DFT results

1. C8H16N2O6Zn (P21/c): r2SCAN+rVV10 C 2p electron count per atom (filled states) 2.6, band center ε_2p − E_VBM of occupied C states -5.31 eV, O 2p electron count per atom (filled states) 4.9, band center ε_2p − E_VBM of occupied O states -3.74 eV
2. Ga2Al5 (R-3m): r²SCAN spectral reflectance R(λ) at 450 nm 97 %, spectral reflectance R(λ) at 550 nm 97 %, spectral reflectance R(λ) at 633 nm 97 %, spectral reflectance R(λ) at 650 nm 97 %
3. CaAgBiSe3 (P21/m, monoclinic): r2SCAN+rVV10 shifted to the HSE06 gap long-wavelength index of refraction 3.15, clamped-ion dielectric permittivity ε(∞) 9.93, real part of the complex refractive index at 589 nm 3.78, long-wavelength refractive-index anisotropy 0.205, birefringence Δn at 589 nm 0.371, direct absorption edge (α = 1 μm⁻¹) 2.08 eV
4. BaCuScS3 (Cmcm, orthorhombic): r²SCAN E_f -1.89 eV per atom